Computed values

| formula | symmetry | theory | calculated Eg (direct) [eV] |
|---|---|---|---|
| CaMg2PBi | P3m1 | PBE | 0.562 |